Q: What does r2SCAN give for the N 1s core level of antiperovskite Sc3InN (space group Pm-3m) (reference: TiN, in space group 225)?
A: The binding energy with respect to E_F is 396.73 eV, the core-level shift is -0.44 eV, the initial-state shift is -0.48 eV and the BE shift due to core-hole screening is 0.04 eV.

Task: estimate the r2SCAN result for O 1s core electrons in AlV2O4 (space group I41/amd) (reference: IrO2, in space group 136).
Answer: binding energy with respect to E_F 530.83 eV, core-level shift 0.83 eV, initial-state shift -0.35 eV and BE shift due to core-hole screening 1.18 eV

Task: estimate the HSE06 result for Ta 4f7/2 core electrons in D03 TaW3.
Answer: binding energy with respect to E_F 21.70 eV

Task: estimate the r2SCAN result for Hg 4f core electrons in Cu2HgSnTe4 (space group I-42m) (reference: mercury, in space group 166).
Answer: binding energy with respect to E_F 100.46 eV, core-level shift 0.56 eV, initial-state shift 0.08 eV and BE shift due to core-hole screening 0.48 eV

Task: estimate the r2SCAN result for the Bi 4f core level of LaBi3 (space group I4/mmm) (reference: bismuth, in space group 166).
Answer: binding energy with respect to E_F 156.49 eV, core-level shift -0.51 eV, initial-state shift -0.12 eV and BE shift due to core-hole screening -0.38 eV

Q: What does r2SCAN give for Ge 3d core electrons in MnPdGe (space group P-62m) (reference: germanium, in space group 227)?
A: The binding energy with respect to E_F is 28.88 eV, the core-level shift is -0.48 eV, the initial-state shift is -0.10 eV and the BE shift due to core-hole screening is -0.38 eV.

Q: What does r2SCAN give for Si 2p core electrons in Co2AlSi2 (space group P-3m1) (reference: silicon, in space group 227)?
A: The binding energy with respect to E_F is 99.51 eV, the core-level shift is 0.72 eV, the initial-state shift is 0.87 eV and the BE shift due to core-hole screening is -0.15 eV.

Task: estimate the r2SCAN result for P 2p core electrons in Rh2P (space group Fm-3m) (reference: CoP, in space group 62).
Answer: binding energy with respect to E_F 129.80 eV, core-level shift 0.30 eV, initial-state shift 0.00 eV and BE shift due to core-hole screening 0.30 eV

Q: What does r2SCAN give for the Y 3d core level of YCrB4 (space group Pbam) (reference: yttrium, in space group 194)?
A: The binding energy with respect to E_F is 155.31 eV, the core-level shift is -0.49 eV, the initial-state shift is -1.30 eV and the BE shift due to core-hole screening is 0.81 eV.

Q: What does r2SCAN give for In 3d core electrons in In3Se4 (space group R-3m) (reference: indium, in space group 139)?
A: The binding energy with respect to E_F is 444.18 eV, the core-level shift is 0.28 eV, the initial-state shift is 0.30 eV and the BE shift due to core-hole screening is -0.02 eV.

Q: What does r2SCAN give for Zr 3d core electrons in tetragonal ZrAl3 (reference: zirconium, in space group 194)?
A: The binding energy with respect to E_F is 178.63 eV, the core-level shift is -0.17 eV, the initial-state shift is -0.31 eV and the BE shift due to core-hole screening is 0.14 eV.

Q: What does HSE06 give for S 2p3/2 core electrons in PdAsS (space group P213)?
A: The binding energy with respect to E_F is 161.55 eV.